Computed values

| crystal | symmetry | method | computed band gap [eV] |
|---|---|---|---|
| Ti$_2$RuRh$_5$ | I4/mmm | DFT-r2SCAN | 0.00 |